DFT results

Calculations on vanadium replacing zinc in chalcopyrite ZnGeAs<sub>2</sub> (No. 122) with r²SCAN with HSE06 band edges yield a FWHM at 300 K of the luminescence from hole capture by a centre of charge 0 of 0.22 eV.